Relaxed structures from a DFT study of N(CH3)2 adsorbed on Al/Rh-terminated RhAl(110) precovered with 5.9 P per nm²

They can include metastable forms and reference structures, such as a clean host or a free molecule. Learned potentials proposed many of the starting structures, and made any amorphous part.

A slab (Al32C2H6NP6Rh32), relaxed in rev-vdW-DF2 with the first 32 atoms held:
79
Lattice="10.3569 0 0 -3.4523 9.7646 0 0 0 25" pbc="T T F"
Rh 0.863 1.221 6
Al 3.452 1.221 6
Rh 6.042 1.221 6
Al 8.631 1.221 6
Al 0 3.662 6
Rh 2.589 3.662 6
Al 5.178 3.662 6
Rh 7.768 3.662 6
Rh -0.863 6.103 6
Al 1.726 6.103 6
Rh 4.315 6.103 6
Al 6.905 6.103 6
Al -1.726 8.544 6
Rh 0.863 8.544 6
Al 3.452 8.544 6
Rh 6.042 8.544 6
Al 0 0 8.114
Rh 2.589 0 8.114
Al 5.178 0 8.114
Rh 7.768 0 8.114
Rh -0.863 2.441 8.114
Al 1.726 2.441 8.114
Rh 4.315 2.441 8.114
Al 6.905 2.441 8.114
Al -1.726 4.882 8.114
Rh 0.863 4.882 8.114
Al 3.452 4.882 8.114
Rh 6.042 4.882 8.114
Rh -2.589 7.324 8.114
Al 0 7.324 8.114
Rh 2.589 7.324 8.114
Al 5.179 7.324 8.114
Rh 0.867 1.22 10.196
Al 3.461 1.214 10.243
Rh 6.043 1.224 10.224
Al 8.636 1.241 10.23
Rh 2.591 3.659 10.196
Al 5.184 3.652 10.236
Rh 7.775 3.657 10.219
Rh -0.856 6.098 10.22
Al 1.709 6.091 10.23
Rh 4.307 6.097 10.18
Al 6.919 6.092 10.243
Al -1.715 8.542 10.236
Rh 0.86 8.541 10.224
Al 3.445 8.549 10.233
Rh 6.045 8.554 10.18
Al -0.014 3.672 10.258
Al 1.735 2.434 12.306
Rh 4.331 2.411 12.338
Rh -0.864 2.465 12.341
Rh 0.841 4.874 12.341
Al 3.483 4.909 12.338
Rh 6.069 4.955 12.32
Al 5.146 7.346 12.323
Rh 7.708 7.273 12.32
Rh 2.614 7.356 12.323
Rh 4.293 9.731 12.323
Al 6.89 9.727 12.339
Rh -0.83 9.76 12.338
Al 6.916 2.477 12.409
Al -0.03 7.301 12.409
Al 5.163 0.011 12.473
Al -1.688 4.856 12.887
P 3.404 8.578 14.145
P 6.778 6.191 14.208
P 2.075 0.817 14.486
P 0.163 2.166 14.469
P 3.371 2.651 14.485
P 1.462 4.003 14.468
N 8.221 5.174 14.857
H 7.024 3.435 15.097
H -0.906 6.89 15.103
C 7.715 4.054 15.684
C -1.253 6.026 15.687
H 8.56 3.433 16.017
H -0.382 5.441 16.017
H 7.176 4.448 16.562
H -1.807 6.397 16.565

A slab (Al32C2H6NP6Rh32), relaxed in rev-vdW-DF2 with the first 32 atoms held:
79
Lattice="10.3569 0 0 -3.4523 9.7646 0 0 0 25" pbc="T T F"
Rh 0.863 1.221 6
Al 3.452 1.221 6
Rh 6.042 1.221 6
Al 8.631 1.221 6
Al 0 3.662 6
Rh 2.589 3.662 6
Al 5.178 3.662 6
Rh 7.768 3.662 6
Rh -0.863 6.103 6
Al 1.726 6.103 6
Rh 4.315 6.103 6
Al 6.905 6.103 6
Al -1.726 8.544 6
Rh 0.863 8.544 6
Al 3.452 8.544 6
Rh 6.042 8.544 6
Al 0 0 8.114
Rh 2.589 0 8.114
Al 5.178 0 8.114
Rh 7.768 0 8.114
Rh -0.863 2.441 8.114
Al 1.726 2.441 8.114
Rh 4.315 2.441 8.114
Al 6.905 2.441 8.114
Al -1.726 4.882 8.114
Rh 0.863 4.882 8.114
Al 3.452 4.882 8.114
Rh 6.042 4.882 8.114
Rh -2.589 7.324 8.114
Al 0 7.324 8.114
Rh 2.589 7.324 8.114
Al 5.179 7.324 8.114
Rh 6.047 8.552 10.148
Rh 0.848 1.209 10.18
Rh 6.02 1.25 10.228
Rh 7.775 3.644 10.233
Rh 2.597 3.662 10.192
Rh -0.835 6.095 10.232
Rh 4.305 6.09 10.15
Al 6.934 6.083 10.249
Rh 0.841 8.549 10.226
Al 3.422 8.57 10.248
Al 3.449 1.217 10.252
Al 8.611 1.219 10.27
Al -0.003 3.665 10.254
Al 5.2 3.68 10.272
Al 1.729 6.126 10.274
Al -1.722 8.533 10.268
Al 5.169 7.323 12.103
Al 1.685 2.419 12.23
Al 3.486 4.952 12.328
Rh 7.768 7.263 12.334
Rh 4.247 9.747 12.343
Al 6.856 9.707 12.327
Rh 2.616 0.03 12.374
Al 5.155 0.034 12.447
Rh -0.85 2.473 12.366
Rh 4.297 2.478 12.381
Al -1.692 4.877 12.446
Rh 0.888 4.89 12.372
Rh 6.113 4.934 12.368
Rh 2.604 7.411 12.355
Al 6.894 2.445 12.486
Al 0.004 7.334 12.486
P 6.231 6.712 14.132
P 4.208 8.086 14.137
P 2.13 0.921 14.527
P 0.278 2.33 14.461
P 3.331 2.791 14.466
P 1.512 4.204 14.587
H 6.075 1.948 15.621
H 5.64 4.517 15.757
N 4.203 2.944 15.916
H 4.674 0.887 15.985
H 3.95 5.035 16.036
C 5.138 1.86 16.208
C 4.699 4.267 16.281
H 5.389 1.886 17.279
H 4.877 4.29 17.367

A slab (Al32C2H6NP6Rh32), relaxed in rev-vdW-DF2 with the first 32 atoms held:
79
Lattice="10.3569 0 0 -3.4523 9.7646 0 0 0 25" pbc="T T F"
Rh 0.863 1.221 6
Al 3.452 1.221 6
Rh 6.042 1.221 6
Al 8.631 1.221 6
Al 0 3.662 6
Rh 2.589 3.662 6
Al 5.178 3.662 6
Rh 7.768 3.662 6
Rh -0.863 6.103 6
Al 1.726 6.103 6
Rh 4.315 6.103 6
Al 6.905 6.103 6
Al -1.726 8.544 6
Rh 0.863 8.544 6
Al 3.452 8.544 6
Rh 6.042 8.544 6
Al 0 0 8.114
Rh 2.589 0 8.114
Al 5.178 0 8.114
Rh 7.768 0 8.114
Rh -0.863 2.441 8.114
Al 1.726 2.441 8.114
Rh 4.315 2.441 8.114
Al 6.905 2.441 8.114
Al -1.726 4.882 8.114
Rh 0.863 4.882 8.114
Al 3.452 4.882 8.114
Rh 6.042 4.882 8.114
Rh -2.589 7.324 8.114
Al 0 7.324 8.114
Rh 2.589 7.324 8.114
Al 5.179 7.324 8.114
Rh 6.047 8.552 10.148
Rh 0.857 1.203 10.18
Rh 6.024 1.244 10.232
Rh 7.779 3.642 10.226
Rh 2.587 3.67 10.192
Rh -0.828 6.092 10.228
Rh 4.306 6.089 10.15
Al 6.939 6.084 10.248
Rh 0.844 8.546 10.233
Al 3.424 8.565 10.249
Al 3.456 1.219 10.254
Al 8.618 1.221 10.267
Al -0.002 3.658 10.252
Al 5.198 3.672 10.274
Al 1.736 6.13 10.272
Al -1.721 8.525 10.27
Al 5.181 7.314 12.103
Al 1.72 2.394 12.231
Al 3.506 4.939 12.329
Rh 7.775 7.253 12.343
Rh 4.259 9.745 12.334
Al 6.866 9.7 12.326
Rh 2.615 0.022 12.366
Al 5.162 0.03 12.447
Rh -0.844 2.475 12.373
Rh 4.314 2.468 12.373
Al -1.686 4.871 12.446
Rh 0.902 4.875 12.38
Rh 6.119 4.926 12.355
Rh 2.614 7.407 12.369
Al 6.913 2.448 12.486
Al 0.007 7.314 12.486
P 6.222 6.661 14.137
P 4.251 8.112 14.132
P 2.101 1.034 14.462
P 0.152 2.308 14.528
P 1.512 4.065 14.466
P 3.453 2.824 14.587
H -0.23 6.346 15.619
H 2.332 6.831 15.738
N 1.356 4.938 15.915
H -0.735 4.664 15.989
H 3.405 5.429 16.027
C 0.015 5.438 16.208
C 2.425 5.866 16.27
H -0.044 5.687 17.278
H 2.388 6.05 17.355

A slab (Al32C2H6NP6Rh32), relaxed in rev-vdW-DF2 with the first 32 atoms held:
79
Lattice="10.3569 0 0 -3.4523 9.7646 0 0 0 25" pbc="T T F"
Rh 0.863 1.221 6
Al 3.452 1.221 6
Rh 6.042 1.221 6
Al 8.631 1.221 6
Al 0 3.662 6
Rh 2.589 3.662 6
Al 5.178 3.662 6
Rh 7.768 3.662 6
Rh -0.863 6.103 6
Al 1.726 6.103 6
Rh 4.315 6.103 6
Al 6.905 6.103 6
Al -1.726 8.544 6
Rh 0.863 8.544 6
Al 3.452 8.544 6
Rh 6.042 8.544 6
Al 0 0 8.114
Rh 2.589 0 8.114
Al 5.178 0 8.114
Rh 7.768 0 8.114
Rh -0.863 2.441 8.114
Al 1.726 2.441 8.114
Rh 4.315 2.441 8.114
Al 6.905 2.441 8.114
Al -1.726 4.882 8.114
Rh 0.863 4.882 8.114
Al 3.452 4.882 8.114
Rh 6.042 4.882 8.114
Rh -2.589 7.324 8.114
Al 0 7.324 8.114
Rh 2.589 7.324 8.114
Al 5.179 7.324 8.114
Rh 0.862 1.219 10.199
Al 3.453 1.22 10.246
Rh 6.045 1.23 10.224
Al 8.629 1.227 10.249
Al -0.001 3.662 10.246
Rh 2.591 3.663 10.199
Al 5.18 3.655 10.25
Rh 7.765 3.653 10.223
Rh -0.855 6.109 10.223
Al 1.72 6.102 10.249
Rh 4.313 6.099 10.179
Al 6.911 6.098 10.24
Al -1.72 8.545 10.249
Rh 0.855 8.538 10.223
Al 3.446 8.549 10.24
Rh 6.044 8.548 10.179
Al 1.726 2.441 12.317
Al 3.484 4.927 12.33
Rh 6.09 4.931 12.347
Al 5.178 7.324 12.291
Rh 7.739 7.262 12.346
Rh 2.618 7.385 12.347
Rh 4.266 9.716 12.347
Al 6.873 9.72 12.33
Rh 2.609 0.004 12.351
Al 5.15 0.02 12.387
Rh 4.318 2.421 12.351
Rh -0.866 2.461 12.351
Al -1.698 4.862 12.387
Rh 0.843 4.878 12.351
Al 6.904 2.441 12.463
Al 0 7.323 12.463
P 6.682 6.262 14.194
P 3.674 8.386 14.194
P 2.034 0.846 14.496
P 0.119 2.2 14.496
P 3.329 2.678 14.495
P 1.415 4.032 14.495
N 5.177 7.322 15.035
H 3.968 5.591 15.252
H 6.387 9.051 15.26
C 4.476 6.327 15.888
C 5.876 8.314 15.894
H 5.207 5.805 16.524
H 3.727 6.838 16.512
H 6.623 7.801 16.519
H 5.143 8.835 16.528

A slab (Al32C2H6NP6Rh32), relaxed in rev-vdW-DF2 with the first 32 atoms held:
79
Lattice="10.3569 0 0 -3.4523 9.7646 0 0 0 25" pbc="T T F"
Rh 0.863 1.221 6
Al 3.452 1.221 6
Rh 6.042 1.221 6
Al 8.631 1.221 6
Al 0 3.662 6
Rh 2.589 3.662 6
Al 5.178 3.662 6
Rh 7.768 3.662 6
Rh -0.863 6.103 6
Al 1.726 6.103 6
Rh 4.315 6.103 6
Al 6.905 6.103 6
Al -1.726 8.544 6
Rh 0.863 8.544 6
Al 3.452 8.544 6
Rh 6.042 8.544 6
Al 0 0 8.114
Rh 2.589 0 8.114
Al 5.178 0 8.114
Rh 7.768 0 8.114
Rh -0.863 2.441 8.114
Al 1.726 2.441 8.114
Rh 4.315 2.441 8.114
Al 6.905 2.441 8.114
Al -1.726 4.882 8.114
Rh 0.863 4.882 8.114
Al 3.452 4.882 8.114
Rh 6.042 4.882 8.114
Rh -2.589 7.324 8.114
Al 0 7.324 8.114
Rh 2.589 7.324 8.114
Al 5.179 7.324 8.114
Rh 4.306 6.09 10.149
Rh 0.854 1.209 10.186
Rh 6.017 1.247 10.229
Rh 7.777 3.644 10.225
Rh 2.599 3.66 10.197
Rh -0.838 6.097 10.229
Al 6.936 6.087 10.247
Rh 0.841 8.549 10.226
Al 3.423 8.567 10.248
Rh 6.051 8.553 10.151
Al 3.448 1.216 10.257
Al 8.615 1.216 10.268
Al -0.001 3.663 10.252
Al 5.198 3.679 10.264
Al 1.73 6.125 10.269
Al -1.722 8.531 10.275
Al 5.174 7.323 12.103
Al 1.686 2.423 12.25
Al 3.487 4.955 12.33
Rh 7.761 7.256 12.349
Rh 4.25 9.736 12.34
Al 6.861 9.709 12.338
Rh 2.619 0.029 12.381
Al 6.909 2.432 12.442
Rh -0.855 2.471 12.357
Rh 4.319 2.481 12.388
Al -1.691 4.876 12.443
Rh 0.88 4.893 12.359
Rh 6.115 4.926 12.351
Rh 2.601 7.405 12.352
Al 5.159 0.03 12.454
Al 0.001 7.333 12.486
P 6.187 6.651 14.138
P 4.194 8.06 14.136
P 2.13 0.943 14.524
P 0.264 2.304 14.465
P 3.382 2.835 14.464
P 1.492 4.176 14.555
H 6.172 3.269 14.956
N 4.273 3.189 15.848
C 5.72 3.032 15.928
H 6.014 2.01 16.23
H 6.113 3.749 16.666
H 2.52 3.314 17.02
C 3.595 3.126 17.142
H 3.731 2.139 17.62
H 4.008 3.902 17.805

A slab (Al32P6Rh32), relaxed in rev-vdW-DF2 with the first 32 atoms held:
70
Lattice="10.3569 0 0 -3.4523 9.7646 0 0 0 25" pbc="T T F"
Rh 0.863 1.221 6
Al 3.452 1.221 6
Rh 6.042 1.221 6
Al 8.631 1.221 6
Al 0 3.662 6
Rh 2.589 3.662 6
Al 5.178 3.662 6
Rh 7.768 3.662 6
Rh -0.863 6.103 6
Al 1.726 6.103 6
Rh 4.315 6.103 6
Al 6.905 6.103 6
Al -1.726 8.544 6
Rh 0.863 8.544 6
Al 3.452 8.544 6
Rh 6.042 8.544 6
Al 0 0 8.114
Rh 2.589 0 8.114
Al 5.178 0 8.114
Rh 7.768 0 8.114
Rh -0.863 2.441 8.114
Al 1.726 2.441 8.114
Rh 4.315 2.441 8.114
Al 6.905 2.441 8.114
Al -1.726 4.882 8.114
Rh 0.863 4.882 8.114
Al 3.452 4.882 8.114
Rh 6.042 4.882 8.114
Rh -2.589 7.324 8.114
Al 0 7.324 8.114
Rh 2.589 7.324 8.114
Al 5.179 7.324 8.114
Rh 4.304 6.087 10.149
Rh 6.053 8.56 10.15
Rh 0.863 1.22 10.2
Rh 6.034 1.237 10.223
Rh 7.775 3.645 10.223
Rh 2.589 3.662 10.199
Rh -0.845 6.101 10.223
Al 6.931 6.085 10.245
Rh 0.845 8.546 10.223
Al 3.426 8.563 10.245
Al 3.453 1.22 10.252
Al 8.618 1.218 10.267
Al 0 3.662 10.252
Al 5.191 3.665 10.267
Al 1.725 6.116 10.267
Al -1.725 8.531 10.267
Al 5.178 7.323 12.091
Al 1.727 2.442 12.327
Al 3.485 4.929 12.334
Rh 6.1 4.917 12.344
Rh 7.755 7.257 12.343
Rh 2.603 7.391 12.345
Rh 4.257 9.73 12.343
Al 6.872 9.719 12.333
Rh 2.61 0.005 12.352
Al 5.164 0.01 12.446
Rh 4.319 2.421 12.352
Rh -0.865 2.463 12.352
Al -1.712 4.873 12.446
Rh 0.843 4.879 12.352
Al 6.905 2.441 12.479
Al 0 7.324 12.478
P 6.172 6.623 14.125
P 4.186 8.025 14.125
P 2.035 0.855 14.494
P 0.128 2.202 14.494
P 3.331 2.69 14.496
P 1.423 4.037 14.496
